Calculated properties

* TaPtS2Se2 [P2/m], P = 8 GPa: r2SCAN+D3(BJ) DOS within ~0.2 eV of EF 0.551 states/eV per atom
* Mg3Y4Co2 intermetallic [P2/m], ε_[100] = -1.5%, uniaxial: DFT (PBEsol) DOS within ~0.2 eV of EF 0.914 states/eV per atom, energy relative to the unstrained structure 0.538 meV per atom, axial stress under uniaxial loading (tensile positive) -0.490 GPa
* TiNi2Pd intermetallic [P4/mmm]: DFT (r2SCAN) DOS within ~0.2 eV of EF 0.463 states/eV per atom, mean Fermi velocity ⟨vF⟩ 2.047 10⁵ m/s, isotropic shear modulus μ (Hill approximation) 99.31 GPa, polycrystalline Young's modulus (Hill) 256.7 GPa, single-crystal elastic constant C11 306.8 GPa, single-crystal elastic constant C12 148.8 GPa
* HfNiAl intermetallic [P-62m], ε_[1-100] = -1.2%, uniaxial: DFT (r2SCAN) DOS within ~0.2 eV of EF 0.401 states/eV per atom, axial stress under uniaxial loading (tensile positive) -1.131 GPa
* Mg2Ni2Al intermetallic [Immm], applied [001]–[100] shear of +4.5%: DFT (r2SCAN) DOS within ~0.2 eV of EF 0.419 states/eV per atom, energy relative to the unstrained structure 4.735 meV per atom, shear stress 2.218 GPa
* VHg intermetallic [R-3m]: SCAN+rVV10 (remark: not the ground state; doubtful: it relaxed to a cell whose proportions differ from the given one's by over 8%) DOS within ~0.2 eV of EF 0.805 states/eV per atom, mean Fermi velocity ⟨vF⟩ 2.808 10⁵ m/s, spin polarisation of the electronic states near the Fermi level 46.45 %, maximum atom-resolved spin moment 2.258 μB, energy difference ΔE with respect to the P21/m phase 45.26 meV per atom
* Hf5Au3 intermetallic [P4/mmm]: DFT (PBEsol) DOS within ~0.2 eV of EF 0.719 states/eV per atom
* lead tin oxide Pb3SnO [Pm-3m]: LAK DOS within ~0.2 eV of EF 0.207 states/eV per atom